Simulation summary

Q: What does optB88-vdW give for ZnCdAt4 (P2221)?
A: The formation energy from the elements is -0.6 eV per atom.

Task: estimate the DFT (LDA) result for MgHg2S3 (Immm).
Answer: formation energy from the elements -0.6 eV per atom

Q: What does PET-OMAD-S (machine-learned potential) give for K2Zn2STe2 (C2/m)?
A: The formation energy from the elements is -0.8 eV per atom.

Task: estimate the r2SCAN+D3(BJ)-ATM result for BaTiP2S8 (P-3) (remark: doubtful: it includes the strain energy of another functional's geometry).
Answer: formation energy from the elements -1.0 eV per atom

Task: estimate the r2SCAN+SOC result for Ti2Hf5C7 (R3m) (remark: doubtful: it includes the strain energy of another functional's geometry).
Answer: formation energy from the elements -0.5 eV per atom

Q: What does DFT (r2SCAN) give for Ga4Al3As7 (R3m)?
A: The formation energy from the elements is -0.5 eV per atom.

Task: estimate the hybrid DFT (HSE06) result for BaCu2InS4 (I222).
Answer: formation energy from the elements -0.9 eV per atom

Task: estimate the DFT (r2SCAN) result for PbGe3Te8 (P422).
Answer: formation energy from the elements 0.1 eV per atom